| Crystal | System | Method | Remark | Result |
|---|---|---|---|---|
| gas-phase protolysis Ru(acac)3 + HI → Ru(acac)2I + Hacac | Hacac: acetylacetone (enol), acac: acetylacetonate | PBE0-D3(BJ)//ωB97X-D3(BJ) | the same calculation in ωB97M-V missed its lab check on transition metals' reaction enthalpies | ΔH_rxn at 298 K 25.7 kJ mol⁻¹ |
| reaction Pt(CH3)(cod)* → Pt(cod)* + CH3* on Pt(111) | cod: 1,5-cyclooctadiene | r2SCAN+rVV10//rev-vdW-DF2 | this method puts whole depositions too far uphill | reaction energy for separately adsorbed reactants and products -0.84 eV |
| BPSG with an atomic ratio B:P:Si = 3:2:14 (modeled as Si28B6P4O75) | reaction B-O + H2S → B-SH + H-O of one molecule with one B-O bond, for one 1.35 Å bond taken as typical, with O (linking 1 B and 1 Si at 142°) displaced from the attacked B (3-fold coordinated by O) | r2SCAN+rVV10 | this method missed its lab check on reaction energies; the glass is a bond-switching model | Δ_rG at 25 °C and gas partial pressures of 1 bar each 1.49 eV; Δ_rG at 400 °C and gas partial pressures of 1 bar each 2.11 eV; Δ_rG at 900 °C and gas partial pressures of 1 bar each 2.89 eV |
| pristine NiSi(010) in the Pnma setting with b as the smallest lattice parameter | surface Ni atom (bonded to 5 Si, and to Al of the adsorbate; 0.2 Å below the adsorbate-free surface's top heavy atom) beside intact adsorbed AlMe2(OiPr), coverage = 0.44/nm2 | RPBE ΔSCF on r2SCAN+rVV10 geometries | its lab check passed, but had no case like this; the thin slab distorts; the surface is metastable, as it has a lower form; its calibration, in a metal, may not carry over; at best metastable, as a reacted form is lower | Ni 2p3/2 BE (vs. E_F, one-point calibration to experiment) 853.42 eV |
| O vacancy defect near the interface of an amorphous SiO2 film with a β-Ga2O3(-201) substrate | 1.0 Å into the β-Ga2O3 from interface 1, at a site bonded to 3 Ga + 1 Si | HISS | one site in one model; not converged with the cell's size; the same calculation in HSE06 missed its lab check | thermodynamic transition level ε(+2/0) relative to the β-Ga2O3 VBM 4.45 eV |
| β-Si3N4(0001) with 6.0 NH2 and 6.0 NH per nm², after adsorbing 5.3 HF per nm² | reaction HF(g) → HF(surface, split or whole), 1.50 nm² cell | rev-vdW-DF2//r2SCAN+rVV10 | not checked against measurements | mean energy of reaction for building up this coverage from zero -1.21 eV; mean ΔE_rxn from 4.0 nm⁻² up to this coverage -1.35 eV |
| gaseous trisilane (Si3H8) | Si atom (bonded to 2 H and 2 Si), isolated molecular species | all-electron r2SCAN ΔSCF on r2SCAN+rVV10 geometries | - | Si 2p3/2 binding energy shift relative to Si bonded to 4 H in gas-phase SiH4 -0.91 eV |
| clean Si(001)-2×1 | reaction Si4H10(g) → Si2H5* + Si2H5* (dissociative adsorption; the two halves go to the two atoms of one dimer) at whichever two nearby dimer atoms give the lowest path (bare Si and bare Si), 2.36 nm² cell | transition-state theory on rev-vdW-DF2//r2SCAN+rVV10 | r2SCAN+rVV10 missed its lab check on barriers | log10(rate/s⁻¹) per free site from the gas at 1 Torr, 400 °C 2.5; log10(rate/s⁻¹) per free site from the gas at 1 Torr, 600 °C 1.7; log10(rate/s⁻¹) per free site from the gas at 1 Torr, 800 °C 1.3; log10(rate/s⁻¹) per free site from the gas at 1 Torr, 1000 °C 1.0; log10 of the surface reaction rate constant in s⁻¹, starting from the adsorbed state, at 400 °C 9.3; log10 of the surface reaction rate constant in s⁻¹, starting from the adsorbed state, at 600 °C 9.9 |